Simulation summary

[r²SCAN+rVV10] amorphous GeSe2, reaction Ge-Se + H2S → Ge-SH + H-Se of one molecule with one Ge-Se bond, at one 2.39 Å bond picked as typical, with the attacked Ge bonded to 4 Se, and the leaving Se to 1 Se and 1 Ge at an angle of 102° to the bond (remark: a learned potential made the glass): theoretical band gap Eg at Γ of the pristine host (no molecule present) = 1.28 eV, theoretical Γ-point electronic gap of the cell in the initial state (molecule in place, not yet reacted) = 1.24 eV, theoretical zone-centre energy gap of the cell at the product geometry = 1.30 eV
[r²SCAN+rVV10] a-C:H with 36 at.% H (modeled as C96H54), reaction C=C + NH3 → C(NH2)-CH of one molecule with one C=C bond, at one 1.35 Å bond picked as typical, with the attacked C bonded to 3 C, and the double bond's other C to 1 H and 2 C at angles of 120° and 124° to the bond (remark: the glass is a bond-switching model): theoretical band gap Eg at Γ of the pristine host (no molecule present) = 2.22 eV, theoretical Γ-point electronic gap of the cell in the initial state (molecule in place, not yet reacted) = 2.23 eV, theoretical Γ-point band gap of the cell at the transition state = 1.41 eV, theoretical zone-centre energy gap of the cell at the product geometry = 2.30 eV
[r²SCAN+rVV10] amorphous InGaZnO4, reaction Ga-O + HCl → Ga-Cl + H-O of one molecule with one Ga-O bond, at one 1.87 Å bond picked for a low transition state, with the attacked Ga bonded to 5 O, and the leaving O to 2 Ga and 1 Zn at angles of 115° and 123° to the bond (remark: a learned potential made the glass; the molecule falls apart with no barrier; the attacked bond doesn't fully break): theoretical zone-centre energy gap of the cell at the product geometry = 1.49 eV
[PBE0-D3(BJ) on r²SCAN+rVV10 geometries] In2O3 in the amorphous state, reaction In-O + HBr → In-Br + H-O of one molecule with one In-O bond, at one 2.24 Å bond picked as typical, with the attacked In bonded to 6 O, and the leaving O to 4 In at angles of 90°, 110° and 167° to the bond (remark: a learned potential made the glass; the molecule falls apart with no barrier): theoretical zone-centre energy gap of the cell at the product geometry = 2.84 eV
[PBE0-D3(BJ) on r²SCAN+rVV10 geometries] Si28B6P4O75 model of BPSG with three B and two P for every 14 Si, reaction B-O + CH3OH → B-OCH3 + H-O of one molecule with one B-O bond, at one 1.38 Å bond picked for a low transition state, with the attacked B bonded to 3 O, and the leaving O to 1 B and 1 Si at an angle of 127° to the bond (remark: the glass is a bond-switching model): theoretical band gap Eg at Γ of the pristine host (no molecule present) = 7.73 eV, theoretical Γ-point electronic gap of the cell in the initial state (molecule in place, not yet reacted) = 7.72 eV, theoretical Γ-point band gap of the cell at the transition state = 7.76 eV, theoretical zone-centre energy gap of the cell at the product geometry = 7.76 eV
[PBE0-D3(BJ) on r²SCAN+rVV10 geometries] amorphous Zr2Al2O7, reaction Zr-O + HCl → Zr-Cl + H-O of one molecule with one Zr-O bond, at one 2.17 Å bond picked for a low transition state and for a low product, with the attacked Zr bonded to 7 O, and the leaving O to 1 Al and 2 Zr at angles of 99° and 138° to the bond (remark: a learned potential made the glass; the molecule falls apart with no barrier; the attacked bond doesn't fully break): theoretical zone-centre energy gap of the cell at the product geometry = 5.69 eV
[PBE0-D3(BJ) on r²SCAN+rVV10 geometries] amorphous Si52N56H16 (a model of Si-rich SiN:H at 13 at.% H concentration), reaction Si-N + HBr → Si-Br + H-N of one molecule with one Si-N bond, at one 1.75 Å bond picked as typical, with the attacked Si bonded to 1 H and 3 N, and the leaving N to 3 Si at angles of 108° and 133° to the bond (remark: the glass is a bond-switching model; the highest of 2 saddles): theoretical Γ-point band gap of the cell at the transition state = 4.04 eV